DFT results

Formula, Theory, Remark, Work of separation [J/m²]
Ga(111)/AlF3(11-20) stack, r2SCAN+rVV10, this method failed a lab check: work of separation, 0.352
Ta2Se(001)/Ba2ZrO4(001) stack, r2SCAN+rVV10, this method failed a lab check: work of separation, 0.432